According to hybrid DFT (HSE06), K4Nb2S11 (Pca21) (on the r2SCAN+rVV10 structure) has a calculated smallest direct band-gap energy Eg,dir of 2.28 eV.
According to HSEsol, cubic rubidium sulfide has a calculated smallest direct band-gap energy Eg,dir of 3.37 eV.
When ZrS3 (P21/m) is measured, the smallest direct gap is 2.57 eV (ZrSe3 type, single crystal, E perpendicular to b, optical absorption). According to DFT-PBE, zirconium trisulfide (P21/m, No. 11) has a calculated smallest direct band-gap energy Eg,dir of 1.17 eV.
At the optB86b-vdW level, vacancy-ordered double perovskite cesium tellurium iodide shows a calculated smallest direct band-gap energy Eg,dir of 1.48 eV.
At the DFT (r2SCAN) level, CuCd(SeO3)2 (P21/c) shows a calculated smallest direct band-gap energy Eg,dir of 1.74 eV.
At the HSEsol level, chiolite Na5Al3F14 shows a calculated smallest direct band-gap energy Eg,dir of 9.16 eV.
According to r2SCAN+D3, ottemannite tin sesquisulfide has a calculated smallest direct band-gap energy Eg,dir of 0.95 eV.
At the r2SCAN0 level, Ti4O7 (P-1) shows a calculated smallest direct band-gap energy Eg,dir of 2.77 eV.
In experiments on PbTe (Fm-3m), the smallest direct gap is 0.32 eV (rocksalt, 300 K). According to revPBE+D3, rock-salt lead telluride (Fm-3m, No. 225) has a calculated smallest direct band-gap energy Eg,dir of 0.75 eV.
According to mBJ, Mn3Ta2O8 (I41/a) (on the r2SCAN+U structure) has a calculated smallest direct band-gap energy Eg,dir of 2.83 eV.
According to r2SCAN0, rock-salt vanadium nitride (Fm-3m, No. 225) has a calculated smallest direct band-gap energy Eg,dir of 2.69 eV.
In the lab, AlP (F-43m) shows a smallest direct gap of 3.6 eV (cubic, 4.2 K, at Γ point). According to QSGW, B3 aluminum phosphide (using the r²SCAN-relaxed structure) has a calculated smallest direct band-gap energy Eg,dir of 4.70 eV.